Simulation summary

PBEsol predicts that In₂Al₂P₃As (R3m) (+3% biaxial strain in the (0001) plane) (remark: without LO-TO splitting) has a highest optical phonon frequency at Γ of 424 cm-1.

r2SCAN gives Cu3Au-type PtNi₃ (+1.5% biaxial strain in the (001) plane, other dimensions held) (remark: without LO-TO splitting) a highest optical phonon frequency at Γ of 236 cm-1.